hexagonal CaMgB4 (P6/mmm, hexagonal), spin-orbit: if heavy
functional: linear response in r²SCAN
total EPC strength: 0.79